Simulation summary

Formula	Case	Functional	Remark	Result
an O vacancy near the interface of orthorhombic Hf0.5Zr0.5O2(100) on amorphous Al2O3	1.9 Å into the amorphous Al2O3 from interface 2, at a site bonded to 3 Al	HISS	one site in one model; not converged with the cell's size; a lower structure may be missing; the same calculation in HSE06 missed its lab check	Et − EV (+2/0, o-Hf0.5Zr0.5O2) 4.53 eV
NH-decorated O vacancy near the interface of orthorhombic Hf0.5Zr0.5O2(100) on an amorphous SiO2 layer	0.3 Å into the orthorhombic Hf0.5Zr0.5O2 from interface 1	r²SCAN	one site in one model; the passivant doesn't stay bonded at the defect; the defect moves or rebonds away from this site; includes a wider rearrangement of the stack; its depth differs with its charge; the same calculation in HSE06 missed its lab check	Et − EV (+5/+4, o-Hf0.5Zr0.5O2) 0.58 eV; Et − EV (+4/0, o-Hf0.5Zr0.5O2) 1.06 eV